DFT results

[DFT-PBEsol] perovskite KTaO3, (001) film at 0% biaxial strain, space group Pm-3m, pseudocubic axes a ≤ b (remark: the same calculation in r2SCAN+rVV10 missed its lab check; r2SCAN+rVV10 missed a lab check of how strain shifts anatase's soft mode; the soft mode is very sensitive to the pseudopotentials): soft-mode frequency along a = 72 cm-1, soft-mode frequency along b = 72 cm-1, soft-mode frequency along c = 74 cm-1, soft-mode share of the ionic permittivity along a = 0.97, soft-mode share of the ionic permittivity along b = 0.97, soft-mode share of the ionic permittivity along c = 0.97
[DFT (LDA)] antipolar orthorhombic (Pbca) HfO2 with La on 6.25% of the cation sites and F on 3.12% of the anion sites, stress-free, one quasi-random Hf30La2O62F2 cell (remark: not checked against measurements): shortest edge of the pseudocubic cell = 4.999 Å, middle edge of the pseudocubic cell = 5.052 Å, longest edge of the pseudocubic cell = 5.199 Å
[r2SCAN+rVV10//rev-vdW-DF2] reaction Ir(EtCp)(cod)* → Ir(cyclo[C(CHCH3)CHCHCHCH])(cod)* + H* on Ir(111) precovered with 5.6 NH per nm², 1.61 nm² cell, cod: 1,5-cyclooctadiene (remark: the same calculation in rev-vdW-DF2 missed its lab check on clean surfaces' barriers; the layer has a lower arrangement that the search missed; the layer rearranges into a lower form than its reference; the search may have missed a lower arrangement of the layer): activation barrier from the adsorbed reactant = 1.42 eV, energy of the transition state relative to the gas-phase reactant = 0.01 eV
[r2SCAN-D4//ωB97X-D3(BJ)] gas-phase proton-transfer reaction Al(CH3)2Cl + N2H4 → Al(NH2NH)(CH3)Cl + CH4: reaction enthalpy at 298 K = -110.5 kJ/mol
[r2SCAN+rVV10] 5-layer stack of WS2 in AbA CaC BcB CbC BaB stacking, anion positions in capital letters, lowest atomic plane first (remark: not checked against measurements): interlayer binding energy (per interface) = 22.42 meV/Å², electrostatic potential step (vacuum above minus below) = 55.3 mV, out-of-plane 2D polarization (positive upward) = 0.490 pC/m
[r2SCAN-D4/SMD//B3LYP-D4] conversion of NH3 and Si(OH)2(OSiH3)2 to Si(OH)2(NH2)(OSiH3) and SiH3(OH) in an aqueous medium, in pure water, 1 M undissociated molecules, continuum solvation only (remark: checked against only a few measurements): Gibbs energy of reaction at 25 °C = 51.8 kJ/mol
[HSE06 + Boltzmann transport with a constant relaxation time] tetragonal Cu6TlS4 (I4/mmm), crystal structure from r2SCAN (remark: the same calculation in r2SCAN missed its lab check on Hall coefficients for a constant mean free path; so anisotropic that a polycrystal's value can lie far from the mean): ordinary weak-field Hall coefficient at 295 K (negative if electron-like) (field along a) = 1.29 ×10⁻¹⁰ m³/C, ordinary weak-field Hall coefficient at 295 K (negative if electron-like) (field along c) = 7.05 ×10⁻¹⁰ m³/C, ordinary weak-field Hall coefficient at 295 K (negative if electron-like) (averaged over directions) = 3.21 ×10⁻¹⁰ m³/C
[DFT-HSE06] vacancy-compensated Be-doped Pca2₁ ZrO2, Be on 3.12% of cation sites and vacancies on 1.56% of O sites, zero external stress, random alloy modelled by one Zr31BeO63 SQS (remark: not checked against measurements): calculated band gap (counting any defect levels) = 5.28 eV
[LAK on r2SCAN geometries] amorphous InGaZnO4, In atom (bonded to 6 O; 2.93 Å from the defect) at interstitial H (charge +1; as a hydroxyl; nearest metals Ga at 2.3 Å, Zn at 2.6 Å, In at 2.8 Å, In at 2.9 Å and In at 3.0 Å) (remark: such values missed their lab check, which had only other elements; a learned potential made the glass; includes a lasting rearrangement of the glass): quadrupole coupling C_Q of ¹¹⁵In = -142 MHz
[DD-r2SCAN] wurtzite GaN (P6_3mc), nearest-neighbor Al_Ga–F_N pair, lowest-energy configuration for each charge state (remark: its two charges lie on unlike sites or axes; not checked against measurements): transition level above valence band (+2/0) = 2.81 eV, pressure coefficient of the transition level's height above the valence band (+2/0) = -5 meV/GPa, pressure coefficient of the transition level's depth below the conduction band (+2/0) = 42 meV/GPa
[r2SCAN ΔSCF on HSE06 geometries] amorphous Al2O3 on amorphous SiO2, O atom (bonded to 3 Al at 1.75 to 2.14 Å; 3.6 Å from the defect's centre; 1.2 Å into the amorphous Al2O3 from the interface) at interstitial H (charge -1; 0.5 Å into the amorphous Al2O3 from the interface) in a stack (remark: atoms' shifts narrowly missed their lab check; one small model of the interface; includes a wider rearrangement of the stack): core-level O 1s binding-energy shift (relative to the same atom without the defect) = 0.40 eV
[DFT-r2SCAN] 4H-SiC (P63mc), F on C's site next to a vacancy of C, 4H polytype, charge +1, on the C site with 4 Si at 1.89 Å and the C site with 4 Si at 1.88 to 1.90 Å: Bader charge of Si (one atom 1.6 Å from the defect's centre) = 1.97 e, Bader charge of Si (one atom 2.2 Å from the defect's centre) = 2.48 e, Bader charge of Si (mean over 2 atoms 2.5 Å from the defect's centre) = 2.02 e, Bader charge of C (mean over 2 atoms 2.7 Å from the defect's centre, the lower in value of 2 sorts there) = -2.76 e, Bader charge of C (mean over 2 atoms 2.7 Å from the defect's centre, the higher in value of 2 sorts there) = -2.70 e, Bader charge of Si (mean over 2 atoms 3.0 Å from the defect's centre) = 2.08 e
[PBEsol (partly with r2SCAN force constants) + T-matrix and Boltzmann transport] cubic GaAs, Li_Ga defect, q = -2, n_def = 1 × 10²⁰ cm⁻³, no scattering by free carriers (remark: the same calculation in r2SCAN missed its lab check on dopants that give free carriers; the defect's scattering is probably a little low; the change in the bonds probably reaches beyond the atoms calculated; from a small supercell, whose images affect the defect strongly): lattice thermal conductivity at 300 K (free paths limited by boundaries to 20 nm) = 4.65 W/(m K), lattice thermal conductivity at 300 K (free paths limited by boundaries to 100 nm) = 8.26 W/(m K), lattice thermal conductivity at 300 K (free paths limited by boundaries to 1000 nm) = 13.4 W/(m K)
[DFT-PBEsol] w-Al0.75Sc0.25N:La with La at 8.33% of cation sites, (0001) film, in-plane biaxial strain -1%, a single quasi-random Al32Sc12La4N48 configuration (remark: the same calculation in HSE06 missed its lab check): calculated band gap (counting any defect levels) = 2.60 eV
[r2SCAN+rVV10] adsorbate-free CoSi2(111) cut to expose an intact Si-Co-Si sandwich layer, F atom (bonded to Si of the surface) of reacted WF6 (split into F5W (on Co and Si) and F (on Si)), at a coverage of 0.91/nm² (remark: other products may be lower): bond length F-Si (to the surface) = 1.62 Å, height above the adsorbate-free surface's top heavy atom = 1.6 Å
[r2SCAN+rVV10 with HSE06 band edges] 2H-WSe2, Ge_W defect, best-case growth conditions for incorporation, μ_Ge = -0.07 eV and μ_W = -1.01 eV with the elemental standard states as zero (remark: a lower state may be missing; not checked against measurements): formation energy with Fermi level at valence band top (charge +1) = 3.34 eV, formation energy with Fermi level at valence band top (charge 0) = 3.54 eV
[CCSD(T)//ωB97X-D3(BJ)] gas-phase dissociative ionization e⁻ + GeH2(NCMe) → GeH2 + MeCN⁺ + 2 e⁻, NCMe: acetonitrile (remark: not checked against measurements): thermochemical threshold energy at 0 K = 12.77 eV
[PBEsol on r2SCAN geometries] cubic TiC (Fm-3m), Si_Ti defect (remark: not checked against measurements): solution energy (against bulk Si and bulk Ti) = 4.12 eV
[RPBE-D3//r2SCAN+rVV10] adsorption system of HCl on hydroxylated TiO2(001) (anatase), 4.7 terminal OH nm^-2, molecular adsorption, coverage 0.78 nm⁻² (remark: not checked against measurements; the real surface's reconstruction is left out): adsorption energy (negative if bound) = -0.47 eV
[HSE06 on r2SCAN+rVV10 geometries] substrate-free HfO2 film with a thickness of 2 cation layers, cut parallel to the (001) plane of the polar Pca21 crystal, polar along c, each face carrying 2 H2O per 26 Å² cell, with 1 H⁺ fewer on the positive face and 1 more on the negative face (remark: not checked against measurements; sensitive to the arrangement of H; the k-mesh can miss a band edge): ionisation energy (polarization's positive face) = 6.72 eV, ionisation energy (polarization's negative face) = 6.85 eV, electron affinity (polarization's positive face) = 0.79 eV, electron affinity (polarization's negative face) = 0.91 eV, calculated band gap (counting any surface states) = 5.94 eV
[HSE06 on r2SCAN+rVV10 geometries] Ce-substituted Pca2₁ Hf0.5Zr0.5O2, 6.25% of cation sites, (111) layer under equibiaxial strain of +1%, one Hf15Zr15Ce2O64 special quasi-random cell, domain-wall-free switching with interchange of spacer and polar sublayers (remark: not checked against measurements; may be too low, as this method's own top may lie elsewhere; another path to the same state is lower): switching barrier = 50.1 meV per formula unit
[transition-state theory on PBE0-D3(BJ)] gas-phase reaction In(NEtMe)3 → InH(NEtMe)2 + MeN=CHMe (remark: not checked against measurements): log10 of the high-pressure rate constant in s⁻¹ (200 °C) = -2.2, log10 of the high-pressure rate constant in s⁻¹ (300 °C) = 0.4, log10 of the high-pressure rate constant in s⁻¹ (400 °C) = 2.3
[r2SCAN+rVV10] low-density SiO2 glass, one CO molecule, site of lowest insertion energy in one supercell, nearest atom of the unperturbed glass 3.05 Å from its center, tightest contact C–O 2.93 Å, thermal motion neglected (remark: the glass is a bond-switching model): harmonic wavenumber of the guest with the glass held still (highest mode) = 2180 cm-1, harmonic wavenumber of the guest with the glass held still (2nd highest mode) = 180 cm-1, harmonic wavenumber of the guest with the glass held still (3rd highest mode) = 90 cm-1, harmonic wavenumber of the guest with the glass held still (4th highest mode) = 80 cm-1, harmonic wavenumber of the guest with the glass held still (5th highest mode) = 70 cm-1, harmonic wavenumber of the guest with the glass held still (6th highest mode) = 40 cm-1
[PBEsol on rescaled r2SCAN geometries] cubic CoSi (P2_13), freestanding 0.76-nm-thick (111)-oriented thin film, 12 atomic planes, top and bottom surfaces differ, upper one terminated by Co and cut 0.71 Å above the nearest underlying Si plane (remark: not checked against measurements): excess energy over the bulk crystal (0 K) = 0.465 eV/atom, excess energy per nominal surface area (0 K) = 2.68 J/m²
[unimolecular rate theory on ωB97M(2)//PBE0-D3(BJ)] gaseous Mo((CH3)3CN)2(N(CH3)2)2, at 10 Pa with 100 Pa N2 as the bath gas (remark: the same calculation in ωB97M-V missed its lab check on main-group rates): log10 of the total one-step unimolecular decomposition rate in s⁻¹ (100 °C) = -11.4, log10 of the total one-step unimolecular decomposition rate in s⁻¹ (200 °C) = -6.3, log10 of the total one-step unimolecular decomposition rate in s⁻¹ (300 °C) = -3.0, log10 of the total one-step unimolecular decomposition rate in s⁻¹ (400 °C) = -0.6, temperature at which the total one-step unimolecular decomposition rate reaches 0.01 s⁻¹ = 335 °C
[DFT-r2SCAN] cubic AlPt (P2_13), freestanding [110]-oriented nanowire, 0.8 nm in diameter,, Al12Pt12 per period, 24 atoms in total: mean change in bond length on relaxing from the ideal cut = -1.5 %, largest distance between nuclei across the wire = 6.8 Å
[rev-vdW-DF2] CH2NCH2 on Mo/N-terminated β-Mo2N(001) (remark: the program warned about an electronic state): net Bader charge on the adsorbate = -0.93 e, work function change on adsorption (one adsorbate per 1.08 nm²) = -0.21 eV, highest harmonic wavenumber of the adsorbate = 3085 cm-1
[r2SCAN+rVV10] BCl3 adsorbed on TiN(111), with a full layer of NH in the places of the next N, coverage 1.08 per nm², intact (remark: not checked against measurements; an idealized termination): adsorption energy (negative if bound) = -1.02 eV
[DFT-r2SCAN] asymmetric Σ3 [1-10] tilt boundary of a (33-2)/(-1 -1 14) bicrystal of bcc W (remark: this method missed its lab check): grain boundary energy = 1.68 J/m², excess volume per area = 0.17 Å
[scalar-relativistic MP2] isolated neutral Na–Sn atom pair, lowest state identified, atoms colliding head-on, vs. initial relative kinetic energy (remark: not checked against measurements): distance of closest approach (at 1000 eV) = 0.511 Å, distance of closest approach (at 3000 eV) = 0.341 Å
[G₀W₀@r2SCAN + r2SCAN relaxation energies] Pb2ZrTiO6 (R3m), Cr on Zr's site (remark: less sure for a partly filled d or f shell; a charge may not be stable; the host's gap is unsure; not converged with the cell's size; not checked against measurements): transition level above valence band (+2/+1) = 1.26 eV
[DFT-r2SCAN] non-crystalline In–Ga–Zn oxide with [In]:[Ga]:[Zn] = 4:2:3, O atom (bonded to 2 In and 1 Ga; 3.09 Å from the defect) at an O vacancy holding one H (charge -1; as H on metal; the missing O was bonded to 2 In and 1 Ga; nearest metals In at 1.9 Å, In at 2.1 Å, Ga at 2.9 Å, In at 3.1 Å and Ga at 3.2 Å) (remark: not checked against measurements; a learned potential made the glass; it may ionize in a larger cell; metals trap two of the electrons, and in HSE06 such forms are almost never as stable as charge +1; includes a lasting rearrangement of the glass; without the cell's charged background, about 0.2 eV higher per unit of positive charge; with the core hole its sign may differ): initial-state O 1s binding-energy shift (relative to its element's mean in the defect-free film) = -0.21 eV, initial-state O 1s binding-energy shift (relative to the same atom without the defect) = -0.33 eV